First-principles data

[GGA-PBEsol] cubic rubidium trifluorocadmate: CBM effective mass = 0.42 m_e
[LAK] AgCLiS3 in Cc: reciprocal of the direction-averaged inverse hole effective mass = 1.094 m_e